## In2 Se2 Te1 in I41md, no. 109
r2SCAN+rVV10 results
electron DOS mass: 0.20 m0
smallest principal value of the conduction-band effective mass tensor: 0.20 m0
electron effective mass in the heaviest direction: 0.21 m0
energy separation to the next conduction band at the CBM: 0.56 eV
valence-band DOS effective mass: 2.82 m0
hole effective mass in the lightest direction: 1.96 m0

## TeO3 in R-3c
r²SCAN results
electron DOS mass: 0.54 m0
smallest principal value of the conduction-band effective mass tensor: 0.45 m0
electron effective mass in the heaviest direction: 0.63 m0
valence-band DOS effective mass: 9.90 m0
hole effective mass in the lightest direction: 2.72 m0
hole effective mass in the heaviest direction: 4.04 m0

## Cu1 I1 Te2 in P21/c, no. 14
r2SCAN+rVV10 results
electron DOS mass: 1.47 m0
smallest principal value of the conduction-band effective mass tensor: 0.72 m0
electron effective mass in the heaviest direction: 3.53 m0
energy separation to the next conduction band at the CBM: 0.55 eV
valence-band DOS effective mass: 5.30 m0
hole effective mass in the lightest direction: 1.09 m0

## Cl3 Cu1 K4 in Pm-3m, no. 221
r2SCAN+rVV10 results
electron DOS mass: 1.99 m0
smallest principal value of the conduction-band effective mass tensor: 0.75 m0
electron effective mass in the heaviest direction: 0.75 m0
energy separation to the next conduction band at the CBM: 1.01 eV
valence-band DOS effective mass: 3.16 m0
hole effective mass in the lightest direction: 3.06 m0

## Co2 Ge3 Te3 in R-3, no. 148
r2SCAN+rVV10 results
electron DOS mass: 1.28 m0
smallest principal value of the conduction-band effective mass tensor: 0.73 m0
electron effective mass in the heaviest direction: 0.78 m0
energy separation to the next conduction band at the CBM: 0.00 eV
valence-band DOS effective mass: 0.14 m0
hole effective mass in the lightest direction: 0.15 m0

## Cl3 Mg1 Rh1 Se1 in P21/m, no. 11
r2SCAN+rVV10 results
electron DOS mass: 4.06 m0
smallest principal value of the conduction-band effective mass tensor: 0.52 m0
energy separation to the next conduction band at the CBM: 0.39 eV
valence-band DOS effective mass: 3.02 m0
hole effective mass in the lightest direction: 1.94 m0
hole effective mass in the heaviest direction: 33.5 m0

## InCl (indium monochloride) in P4/nmm, no. 129
r2SCAN+rVV10 results
electron DOS mass: 1.14 m0
smallest principal value of the conduction-band effective mass tensor: 0.36 m0
electron effective mass in the heaviest direction: 0.45 m0
energy separation to the next conduction band at the CBM: 1.15 eV
valence-band DOS effective mass: 2.04 m0
hole effective mass in the lightest direction: 0.66 m0

## 3R-silver iron oxide
r²SCAN results
electron DOS mass: 2.19 m0
smallest principal value of the conduction-band effective mass tensor: 0.64 m0
electron effective mass in the heaviest direction: 4.86 m0
energy separation to the next conduction band at the CBM: 0.39 eV
valence-band DOS effective mass: 5.19 m0
hole effective mass in the lightest direction: 1.67 m0